Simulation summary

Compound & Symmetry & Case & Functional & Result \\
\hline
Ga3AlBAs5 & R3m & on the lattice of Ga3AlBP5 & r2SCAN+SOC & computed bandgap 0.4 eV \\
RbLi2YCl6 & R-3 & under 6 GPa pressure & DFT (r2SCAN) & lowest q = 0 optical phonon frequency ν$_{opt}$ (minus sign if imaginary) 51.46 1/cm; relative permittivity ε$_r$ (electronic contribution, averaged over directions) 2.755; n$_{avg}$ (long-wavelength limit, mean over directions) 1.660; linear birefringence (e-ray index minus o-ray index) -0.076 \\